DFT results

With r²SCAN+rVV10, we obtain for a Cl atom (bonded to Si of the surface) of reacted ZrCl4 (split into Cl3Zr (on O) and Cl (on Si)) on dried non-crystalline SiO2 with strained, surface-exposed Si and free OH at an areal density of 1.4 nm⁻² (at a coverage of 0.69/nm²) (remark: one small patch, and a learned potential made the glass; the surface is metastable, as it has a lower form; other products may be lower) a chlorine–silicon bond distance to the surface of 2.03 Å and a Δz above the uppermost heavy atom of the adsorbate-free surface of 0.3 Å.
Calculations on the aqueous cleavage of the Si-H bond of Si(SiH3)(PH2)(OH)-H (a cluster model of silicon with phosphorus) by F⁻ (3 further explicit waters, etchant at 1 mol/L, associative path) with ωB97M-V/SMD//B3LYP-D4 (remark: this method missed its lab check; rough, as its top isn't a saddle) yield a ΔE‡_elec(gas) contribution to ΔG‡ (25 °C) of -52.1 kJ/mol, a continuum solvation contribution to the Gibbs energy of activation at 25 °C of 76.5 kJ/mol, a ΔZPVE term in ΔG‡ (25 °C) of -0.2 kJ/mol, a thermal enthalpy correction to ΔG‡ (excluding ZPE) at 25 °C of -4.2 kJ/mol and an entropy correction (-TΔS) to the Gibbs activation energy at 25 °C of 63.1 kJ/mol.